{"formula": "Zn-substituted 3C-SiC (F-43m, 1.56% of the C sublattice, dopant concentration 7.6×10²⁰ cm⁻³)", "case": "non-SOC calculation, ordered array of neutral impurities, host at its undoped r2SCAN lattice constants", "xc": "DFT (r2SCAN)", "remark": "not checked against measurements", "mean energy of the minority-spin Zn p level in the conduction band (above the valence band edge) [eV]": 2.02, "bottom of the minority-spin Zn p level in the conduction band (above the valence band edge) [eV]": 1.91, "top of the minority-spin Zn p level in the conduction band (above the valence band edge) [eV]": 2.17, "filling of the minority-spin Zn p level in the conduction band [%]": 1.0, "share on Zn of the minority-spin Zn p level in the conduction band [%]": 27}